The initial uptake of MoF6 with no inhibitor on Si0.5Ge0.5(100)-(2×1), with one H on each dimer atom versus amorphous Si3N4 with 4.3 NH2 and 4.3 NH per nm² (precursor at 10 Pa) was studied in transition-state theory on HSE06-D3(BJ)//r²SCAN+rVV10 (no better than guessing on published processes) (remark: r2SCAN+rVV10 missed its lab check on sticking probabilities; first steps on ideal surfaces, not a film's selectivity; one patch of a glass that a learned potential made; the slab has a lower form; this approach missed its lab check on selectivity; uptake on H-terminated SiGe may be too high), where its log10 of the uptake rate on H-terminated SiGe over that on Si3N4 (250 °C) equals -3.7, its log10 of the uptake rate on H-terminated SiGe over that on Si3N4 (400 °C) equals -2.3 and its log10 of the uptake rate on H-terminated SiGe over that on Si3N4 (550 °C) equals -1.3.